* a single Cr adatom on graphene: r²SCAN+rVV10 (remark: this method missed its lab check on metal adatoms) adsorption energy relative to the free atom (negative = bound) -0.412 eV
* gas-phase conversion of W(CH3)6 to W(CH3)5Br via protonolysis by HBr with release of CH4: ωB97X-D3(BJ) entropy change of the reaction at 298 K and 1 bar -4.8 J/(mol K), ΔZPVE from reactants to products 11.7 kJ/mol
* Ge4S3Se [P-1], F(S) defect, an ordered alloy, on the 2i site with 3 Ge neighbours at a mean 2.44 Å: DD-RSH-CAM (remark: this method missed its lab check) (+1/-1) transition level above the valence band 0.97 eV, (+1/-1) transition level below the conduction band 0.60 eV
* aminated m-HfO2(001) with 3.8 bridging NH2/nm² and 3.8 bridging OH/nm², surface Hf atom (bonded to 5 O and N, and to N of the adsorbate; 1.2 Å below the adsorbate-free surface's top heavy atom) beside intact adsorbed pyridine, coverage 0.95 per nm²: PBEsol ΔSCF on r²SCAN+rVV10 geometries (remark: its lab check passed, but had no case like this; the surface is metastable, as it has a lower form; its calibration, in a metal, may not carry over; less sure for a transition metal in a compound) Hf 4f7/2 binding energy (referenced to the vacuum level of the adsorbate-free surface, calibrated to one measured line) 20.29 eV
* (100)-oriented LiF surface, reaction Li(THF)* + F* → Li vacancy + LiF(THF)(g) at a top Li atom (originally bonded to 5 F), 1.18 nm² cell: RPBE//r²SCAN+rVV10 (remark: not checked against measurements) energy change on desorption of the etch product 2.41 eV
* the reaction Mo(C6H6)2* → Mo(cyclo[CCHCHCHCHCH])(C6H6)* + H* on Si-terminated tetragonal MoSi2(112) precovered with 6.1 Cl per nm², 1.65 nm² cell: optB88-vdW//rev-vdW-DF2 (remark: the same calculation in rev-vdW-DF2 missed its lab check on clean surfaces' barriers; the surface itself rearranges; the layer rearranges into a higher form than its reference, and a lower one may exist; the search may have missed a lower arrangement of the layer; may include a further rebuilding of the surface; any barrier to entering the layer is left out; only an estimate, as no saddle converged) apparent activation energy relative to the gas-phase reactant -0.22 eV
* Zn and Hf co-doped wurtzite AlN (16.7% and 16.7% of cation sites, respectively), (0001) film at -3% biaxial strain, one quasi-random Al32Zn8Hf8N48 cell, lowest unconstrained path found for polarization reversal in 48 formula units: HSE06 on r²SCAN+rVV10 geometries calculated band-gap energy (at the transition state) 3.24 eV
* amorphous indium gallium oxide with an atomic In:Ga ratio of 1:5, H atom (neighbours Ga at 1.62 Å (which has 4 O), Ga at 1.89 Å (4 O); nearest O at 2.48 and 2.63 Å) at an O vacancy with one H 3.2 Å away (charge -1; as H on metal; the missing O was bonded to 3 Ga; the metals nearest to the vacant site are Ga at 1.6 Å, In at 1.8 Å, Ga at 2.1 Å, Ga at 3.1 Å and Ga at 3.4 Å): LAK on r²SCAN geometries (remark: such values missed their lab check, which had only other elements; a learned potential made the glass; metals trap two of the electrons, and in HSE06 such forms are almost never as stable as charge +1) ²H quadrupole coupling constant C_Q 0.093 MHz, ηQ 0.03
* o-phase Hf0.5Zr0.5O2(100) on an amorphous SiO2 layer, Zr atom (bonded to 6 O at 2.04 to 2.26 Å; 2.3 Å from the defect's centre; 4.0 Å into the orthorhombic Hf0.5Zr0.5O2 from the interface) at an O vacancy (charge +2; 4.5 Å into the orthorhombic Hf0.5Zr0.5O2 from the interface) in a stack: HSE06 ΔSCF (remark: atoms' shifts narrowly missed their lab check; one small model of the interface; the alloy is an ordered stand-in) Zr 3d core-level shift vs. the average line in pristine orthorhombic Hf0.5Zr0.5O2 0.44 eV
* a-HfO2/1L-WS2 heterostructure, Hf atom (bonded to 5 O at 1.93 to 2.12 Å; 2.5 Å from the defect's centre; 2.0 Å into the amorphous HfO2 from the interface) at an O vacancy (charge +2; 2.1 Å into the amorphous HfO2 from the interface) in a stack: HSE06 on HSE06+D3(BJ) geometries (remark: one small model of the interface; includes a wider rearrangement of the stack) IAO-derived net atomic charge q(Hf) in the ground state 1.54 e
* otherwise bare GaP(110) surface, reaction SiH3* → SiH2* + H* (decomposition of an adsorbed fragment; the group's H moves to a surface Ga atom that is two bonds from its site, and its Si atom bonds to a surface P atom that is three or more bonds from its site) at two bonded surface atoms (Ga-SiH3 and P-H), 1.25 nm² cell: r²SCAN+rVV10 (remark: this method missed its lab check on barriers) activation energy 0.85 eV, reverse barrier 0.90 eV
* the reaction CH3CH* → CH2CH* + H* on Si/Ti-terminated C54-TiSi2(131) (axes a < b < c): rev-vdW-DF2 (remark: not checked against measurements) ΔE_rxn (species adsorbed separately) 0.23 eV